Simulation summary

substitutional Mn on the Ni site at the Σ3 (111)[1-10] symmetric tilt grain boundary in NiSi2 (fluorite structure), Ni substitutional site, 2.1 Å off the boundary plane, 1 solute/0.88 nm² by DFT (r2SCAN) (remark: not checked against measurements) → bulk-to-segregation-site energy difference for the solute, substitutional in bulk NiSi2 as reference (negative = exothermic segregation) 1.52 eV
Cu on a Si site at the Si-terminated NiSi2(111)/Ti-terminated TiN(111) coincidence interface, 1 solute per 0.88 nm², 7:12 surface unit cell match, twist angle 10.9°, TiN strain -2.8% and -2.8% by RPBE (remark: not checked against measurements; an idealized interface, with no sites tried inside the TiN) → segregation energy at the most stable site, relative to a substitutional site in bulk NiSi2 (negative = favorable segregation) 0.27 eV